Calculated properties

Ta₂Co₃Si(101̄0) surface in P6₃/mmc, 8.3-Å-thick slab / r²SCAN+rVV10 / work function φ 4.6 eV
Co8C3N in C2/m / r2SCAN / enthalpy of formation 0.2 eV per atom